DFT results

With BEEF-vdW, we obtain for neutral Va$_{\mathrm{Y}}$ (6-fold site) in Y$_4$ZnN$_3$ (space group P6$_3$/mmc, hexagonal) (48-atom cell, from the pure elements) (remark: doubtful: it includes the strain energy of another functional's geometry) a formation enthalpy of 4.15 eV.